Q: What does rev-vdW-DF2 give for atomic I adsorbed on Si-terminated tetragonal WSi2(112) precovered with 18.5 W per nm² (1.24 nm² cell) (remark: the layer is metastable)?
A: The smallest bond length between I of the adsorbate and W of the surface is 2.80 Å.